With r2SCAN+rVV10, we obtain for the reaction CH2CH(CH3)2* → H* + CH2C(CH3)2(g) (β-hydride elimination; the group's β H atom goes to the Si atom that bore the alkyl) at the two atoms of one dimer (Si-CH2CH(CH3)2 and Si-H) on otherwise H-covered Si(001)-2×1 (2.36 nm² cell) (remark: its k-points omit Γ, so the gap may be too wide) an energy of the slab's lowest unoccupied state relative to the vacuum level after reaction and removal of any gas-phase product of -3.40 eV.